{"formula": "Ni(111) (clean surface)", "case": "ordered monolayer of the alkyne C12H5F17 (R-C≡CH → RCC* + ½ H2, R = 1H,1H,2H,2H-perfluorodecyl), surface density 2.4 molecules per nm², 1 in each cell", "xc": "BEEF-vdW on rev-vdW-DF2 geometries", "remark": "this kind of calculation missed its lab check; such changes were mostly too negative", "work function change upon coating [eV]": -0.67}